First-principles data

UK$_{2}$As$_{2}$O$_{9}$ in Pmmn by DFT-r2SCAN → mean net atomic charge of K from Bader analysis 0.90 e, mean net atomic charge of U from Bader analysis 3.08 e, mean net atomic charge of As from Bader analysis 2.78 e, mean net atomic charge of O from Bader analysis -1.16 e
SnTaHf in I4/mmm by DFT-r2SCAN → mean net atomic charge of Hf from Bader analysis 1.30 e, mean net atomic charge of Ta from Bader analysis 0.19 e, mean net atomic charge of Sn from Bader analysis -1.49 e
LiCuNp2O2Te2 in P-4m2 by DFT-r2SCAN → mean net atomic charge of Li from Bader analysis 0.86 e, mean net atomic charge of Cu from Bader analysis 0.12 e, mean net atomic charge of Np from Bader analysis 2.00 e, mean net atomic charge of O from Bader analysis -1.35 e, mean net atomic charge of Te from Bader analysis -1.14 e
C11H8AgN3O3S in P-1 by r2SCAN+rVV10 → mean net atomic charge of Ag from Bader analysis 0.63 e, mean net atomic charge of C from Bader analysis 0.20 e, mean net atomic charge of O from Bader analysis -1.33 e, mean net atomic charge of N from Bader analysis -0.98 e, mean net atomic charge of H from Bader analysis 0.12 e, mean net atomic charge of S from Bader analysis 3.16 e
Sn$_{3}$CuY$_{3}$ in C2/m by DFT-r2SCAN → mean net atomic charge of Y from Bader analysis 1.56 e, mean net atomic charge of Cu from Bader analysis -0.61 e, mean net atomic charge of Sn from Bader analysis -1.35 e
USrTl$_{2}$F$_{8}$ in Pmmm by r2SCAN+U → mean net atomic charge of Tl from Bader analysis 0.88 e, mean net atomic charge of Sr from Bader analysis 1.74 e, mean net atomic charge of U from Bader analysis 2.89 e, mean net atomic charge of F from Bader analysis -0.80 e
NiMn$_{3}$Mo$_{2}$ in P6$_{3}$/mmc by DFT-r2SCAN → mean net atomic charge of Mo from Bader analysis 0.22 e, mean net atomic charge of Mn from Bader analysis 0.10 e, mean net atomic charge of Ni from Bader analysis -0.74 e
Al$_{3}$MgSc$_{4}$ in P4/mmm by DFT-r2SCAN → mean net atomic charge of Sc from Bader analysis 1.24 e, mean net atomic charge of Mg from Bader analysis 1.17 e, mean net atomic charge of Al from Bader analysis -2.04 e
Y$_{3}$Si$_{6}$N$_{11}$ in P4bm by DFT-r2SCAN → mean net atomic charge of Y from Bader analysis 2.12 e, mean net atomic charge of Si from Bader analysis 3.19 e, mean net atomic charge of N from Bader analysis -2.32 e
Ni$_{6}$FeV$_{2}$ in C2/m by DFT-r2SCAN → mean net atomic charge of V from Bader analysis 1.06 e, mean net atomic charge of Fe from Bader analysis 0.02 e, mean net atomic charge of Ni from Bader analysis -0.36 e
Tl2SeS in Fmmm by r2SCAN+rVV10 → mean net atomic charge of Tl from Bader analysis 0.71 e, mean net atomic charge of Se from Bader analysis -0.65 e, mean net atomic charge of S from Bader analysis -0.78 e
In$_{3}$RhMg$_{2}$ in Pmma by DFT-r2SCAN → mean net atomic charge of Mg from Bader analysis 1.51 e, mean net atomic charge of Rh from Bader analysis -1.72 e, mean net atomic charge of In from Bader analysis -0.43 e
CoCd$_{2}$SrF$_{8}$ in P2/m by r2SCAN+U → mean net atomic charge of Sr from Bader analysis 1.71 e, mean net atomic charge of Cd from Bader analysis 1.53 e, mean net atomic charge of Co from Bader analysis 1.57 e, mean net atomic charge of F from Bader analysis -0.79 e
LiCuZrSe3 in P21/m by DFT-r2SCAN → mean net atomic charge of Li from Bader analysis 0.92 e, mean net atomic charge of Cu from Bader analysis 0.28 e, mean net atomic charge of Zr from Bader analysis 2.01 e, mean net atomic charge of Se from Bader analysis -1.07 e
AlGaCo$_{4}$La$_{2}$ in P$\bar{3}$m1 by DFT-r2SCAN → mean net atomic charge of La from Bader analysis 1.32 e, mean net atomic charge of Co from Bader analysis -0.91 e, mean net atomic charge of Ga from Bader analysis -0.36 e, mean net atomic charge of Al from Bader analysis 1.35 e
Na$_{2}$CaPbF$_{8}$ in Pmmm by DFT-r2SCAN → mean net atomic charge of Na from Bader analysis 0.91 e, mean net atomic charge of Ca from Bader analysis 1.70 e, mean net atomic charge of Pb from Bader analysis 2.51 e, mean net atomic charge of F from Bader analysis -0.75 e
Sn$_{12}$La$_{3}$Ca in P4/mmm by DFT-r2SCAN → mean net atomic charge of Ca from Bader analysis 1.33 e, mean net atomic charge of La from Bader analysis 1.34 e, mean net atomic charge of Sn from Bader analysis -0.45 e
Bi2ZnRhO6 in R3 by DFT-r2SCAN → mean net atomic charge of Bi from Bader analysis 1.98 e, mean net atomic charge of Zn from Bader analysis 1.38 e, mean net atomic charge of Rh from Bader analysis 1.51 e, mean net atomic charge of O from Bader analysis -1.14 e
Pt$_{5}$NiSc$_{4}$ in C2/m by DFT-r2SCAN → mean net atomic charge of Sc from Bader analysis 1.69 e, mean net atomic charge of Ni from Bader analysis 0.00 e, mean net atomic charge of Pt from Bader analysis -1.35 e
Ti$_{4}$ZrN in C2/c by DFT-r2SCAN → mean net atomic charge of Zr from Bader analysis -0.36 e, mean net atomic charge of Ti from Bader analysis 0.59 e, mean net atomic charge of N from Bader analysis -2.02 e
RhSr$_{2}$TeO$_{6}$ in C2/m by DFT-r2SCAN → mean net atomic charge of Sr from Bader analysis 1.62 e, mean net atomic charge of Rh from Bader analysis 0.93 e, mean net atomic charge of Te from Bader analysis 3.32 e, mean net atomic charge of O from Bader analysis -1.25 e
LiScTiO4 in Imma by DFT-r2SCAN → mean net atomic charge of Li from Bader analysis 0.91 e, mean net atomic charge of Sc from Bader analysis 2.07 e, mean net atomic charge of Ti from Bader analysis 2.31 e, mean net atomic charge of O from Bader analysis -1.32 e
Ga$_{2}$FeTa$_{6}$ in P$\bar{6}$2m by DFT-r2SCAN → mean net atomic charge of Ta from Bader analysis 0.62 e, mean net atomic charge of Fe from Bader analysis -1.46 e, mean net atomic charge of Ga from Bader analysis -1.14 e
Al$_{2}$GaMgBa in Imm2 by DFT-r2SCAN → mean net atomic charge of Ba from Bader analysis 1.15 e, mean net atomic charge of Mg from Bader analysis 1.40 e, mean net atomic charge of Ga from Bader analysis -1.74 e, mean net atomic charge of Al from Bader analysis -0.41 e
Sn$_{3}$CuPd$_{4}$Sr$_{2}$ in P$\bar{4}$m2 by DFT-r2SCAN → mean net atomic charge of Sr from Bader analysis 1.43 e, mean net atomic charge of Pd from Bader analysis -0.83 e, mean net atomic charge of Cu from Bader analysis -0.04 e, mean net atomic charge of Sn from Bader analysis 0.17 e
Bi$_{2}$PdFeZr$_{2}$ in I$\bar{4}$2d by DFT-r2SCAN → mean net atomic charge of Zr from Bader analysis 1.48 e, mean net atomic charge of Fe from Bader analysis -0.81 e, mean net atomic charge of Pd from Bader analysis -1.18 e, mean net atomic charge of Bi from Bader analysis -0.48 e
SnRh$_{3}$Sc$_{2}$ in P$\bar{3}$m1 by DFT-r2SCAN → mean net atomic charge of Sc from Bader analysis 1.59 e, mean net atomic charge of Rh from Bader analysis -1.16 e, mean net atomic charge of Sn from Bader analysis 0.30 e
Co$_{8}$Mg$_{3}$La in R3m by DFT-r2SCAN → mean net atomic charge of La from Bader analysis 1.10 e, mean net atomic charge of Mg from Bader analysis 1.55 e, mean net atomic charge of Co from Bader analysis -0.72 e
YScTeSe in R3m by DFT-r2SCAN → mean net atomic charge of Y from Bader analysis 1.67 e, mean net atomic charge of Sc from Bader analysis 1.48 e, mean net atomic charge of Te from Bader analysis -1.41 e, mean net atomic charge of Se from Bader analysis -1.75 e
VKCl$_{4}$ in I4$_{1}$/amd by r2SCAN+U+rVV10 → mean net atomic charge of K from Bader analysis 0.88 e, mean net atomic charge of V from Bader analysis 1.75 e, mean net atomic charge of Cl from Bader analysis -0.66 e
Ir$_{3}$Ni$_{3}$Mn$_{2}$ in Pmmm by DFT-r2SCAN → mean net atomic charge of Mn from Bader analysis 0.89 e, mean net atomic charge of Ni from Bader analysis 0.05 e, mean net atomic charge of Ir from Bader analysis -0.65 e
La2FeIr3As4 in P-4m2 by DFT-r2SCAN → mean net atomic charge of La from Bader analysis 1.61 e, mean net atomic charge of Fe from Bader analysis 0.47 e, mean net atomic charge of Ir from Bader analysis -0.85 e, mean net atomic charge of As from Bader analysis -0.29 e